Calculated properties

ordered In0.5Ga0.5As0.25Sb0.25P0.5 (#6) (at 1 GPa) was studied in HSE06, where its longest Ga–X distance (X = first-shell neighbor) equals 2.591 angstrom and its ΔV/V0 equals -1.474 %. Within r²SCAN, ordered Ga0.5Al0.5As0.5Sb0.5 (#25) is found to have a longest Ga–X distance (X = first-shell neighbor) of 2.620 angstrom. Sc2GaP (#63) (ε_biax = +1% in the (001) plane) was studied in r²SCAN, where its longest Ga–X distance (X = first-shell neighbor) equals 3.173 angstrom and its relative change in the (001) interplanar spacing equals -0.858 %. ordered Ga0.25Al0.75P0.75Sb0.25 (#8) (at 2 GPa) was studied in HSE06, where its longest Ga–X distance (X = first-shell neighbor) equals 2.427 angstrom and its ΔV/V0 equals -2.439 %. ordered In0.25Ga0.25Al0.5N (#12) (at 5 GPa) was studied in r²SCAN, where its longest Ga–X distance (X = first-shell neighbor) equals 2.152 angstrom and its ΔV/V0 equals -1.992 %. ordered Ga0.2Al0.8N (#71) (uniaxial strain ε = +3% along [010]) was studied in r²SCAN, where its longest Ga–X distance (X = first-shell neighbor) equals 2.098 angstrom and its average strain perpendicular to the loading direction equals -0.813 %. SrCa2Ga4 (#71) (ε_biax = +3.6% in the (001) plane) was studied in r²SCAN (remark: doubtful: two programs disagree under PBEsol), where its longest Ga–X distance (X = first-shell neighbor) equals 2.549 angstrom. Within r²SCAN+D3(BJ), ordered In0.5Ga0.5S0.5Se0.5 (#8) (ε_biax = -2.25% in the (001) plane) is found to have a longest Ga–X distance (X = first-shell neighbor) of 2.593 angstrom and a relative change in the (001) interplanar spacing of 5.784 %. TiV2Ga3 (Cmmm) (+1.2% uniaxial strain along [010]) was studied in r²SCAN, where its longest Ga–X distance (X = first-shell neighbor) equals 2.807 angstrom and its average strain perpendicular to the loading direction equals -0.451 %. Within r²SCAN, InGaSSe2 (#9) (ε_biax = -1.5% in the (010) plane) is found to have a longest Ga–X distance (X = first-shell neighbor) of 2.450 angstrom and a relative change in the (010) interplanar spacing of 0.611 %. ordered GaP0.25Sb0.75 (#8) (ε_biax = -0.8% in the (001) plane) was studied in r²SCAN, where its longest Ga–X distance (X = first-shell neighbor) equals 2.674 angstrom and its relative change in the (001) interplanar spacing equals 0.545 %. Within r²SCAN, ordered Pd2In0.5Ga0.5Al2 (#12) (uniaxial strain ε = -3% along [001]) is found to have a longest Ga–X distance (X = first-shell neighbor) of 2.605 angstrom and an average strain perpendicular to the loading direction of 0.947 %. Within r²SCAN, beta-Ga2Se3 (Cc) (-0.8% biaxial strain in the (001) plane) is found to have a longest Ga–X distance (X = first-shell neighbor) of 2.462 angstrom and a relative change in the (001) interplanar spacing of 0.248 %. Within HSE06, LaGaSe2 (P21) (+1% biaxial strain in the (001) plane) is found to have a longest Ga–X distance (X = first-shell neighbor) of 3.343 angstrom and a relative change in the (001) interplanar spacing of -0.475 %. In3GaSe3S (Cm) (at 4 GPa) was studied in r²SCAN+D3(BJ), where its longest Ga–X distance (X = first-shell neighbor) equals 2.588 angstrom and its ΔV/V0 equals -9.648 %. Ga4AlAs3N2 (#5) (at 8 GPa) was studied in HSE06, where its longest Ga–X distance (X = first-shell neighbor) equals 1.977 angstrom and its ΔV/V0 equals -6.307 %. Within r²SCAN, ordered Al0.5In0.5GaNAs (#6) (ε_biax = +1.5% in the (001) plane) is found to have a longest Ga–X distance (X = first-shell neighbor) of 2.037 angstrom and a relative change in the (001) interplanar spacing of -1.073 %. GaCl2I (#2) was studied in HSE06+D3, where its longest Ga–X distance (X = first-shell neighbor) equals 2.136 angstrom. Within HSE06, Y3GaO6 (#36) (at 4 GPa) is found to have a longest Ga–X distance (X = first-shell neighbor) of 1.860 angstrom and a ΔV/V0 of -2.519 %. Within HSE06, ordered In0.5Ga0.5S (#11) (ε_biax = +2.4% in the (010) plane) is found to have a longest Ga–X distance (X = first-shell neighbor) of 2.370 angstrom and a relative change in the (010) interplanar spacing of -0.179 %. In2Ga4PAs5 (Pmm2) (-2.4% uniaxial strain along [001]) was studied in HSE06, where its longest Ga–X distance (X = first-shell neighbor) equals 2.472 angstrom and its average strain perpendicular to the loading direction equals 0.792 %. Within HSE06+D3, GaBr2I (#2) (at 2 GPa) is found to have a longest Ga–X distance (X = first-shell neighbor) of 2.281 angstrom and a ΔV/V0 of -18.24 %. Within r²SCAN, β-Ga2O3 (#12) (uniaxial strain ε = -2.4% along [100]) is found to have a longest Ga–X distance (X = first-shell neighbor) of 2.082 angstrom and an average strain perpendicular to the loading direction of 0.719 %. Within r²SCAN, GeGa2O4 (#40) (ε_biax = +2% in the (010) plane) is found to have a longest Ga–X distance (X = first-shell neighbor) of 1.906 angstrom and a relative change in the (010) interplanar spacing of -1.581 %.